Within r2SCAN+D3(BJ)-ATM, BaCdLa2O5 [Immm] (on the lattice of BaMgLa2O5) (remark: without LO-TO splitting) is found to have a highest-frequency Γ mode without LO–TO splitting of 954 cm⁻¹. ordered Rb₀.₅Cs₀.₅YS₂ [P-6m2, #187] was studied in BEEF-vdW (remark: without LO-TO splitting), where its highest-frequency Γ mode without LO–TO splitting equals 300 cm⁻¹. Within optB88-vdW, Sc₂PN [P4/mmm, #123] (at 4.5 GPa) (remark: without LO-TO splitting) is found to have a highest-frequency Γ mode without LO–TO splitting of 467 cm⁻¹. Within r2SCAN, Ca₂CdNi₂ [Immm, #71] (remark: without LO-TO splitting) is found to have a highest-frequency Γ mode without LO–TO splitting of 210 cm⁻¹. SrCaAgSb [F-43m, #216] was studied in PBEsol (remark: without LO-TO splitting), where its highest-frequency Γ mode without LO–TO splitting equals 151 cm⁻¹. PbBrI [R-3m, #166] (at 3 GPa) was studied in LDA (remark: without LO-TO splitting), where its highest-frequency Γ mode without LO–TO splitting equals 157 cm⁻¹. Within PET-OMAD-S (machine-learned potential), SrMg2Bi2 [P-3m1] (remark: without LO-TO splitting) is found to have a highest-frequency Γ mode without LO–TO splitting of 222 cm⁻¹. Zn₂SiO₄ [I-42d, #122] was studied in MACE-MPA-0 (machine-learned potential) (remark: without LO-TO splitting), where its highest-frequency Γ mode without LO–TO splitting equals 852 cm⁻¹.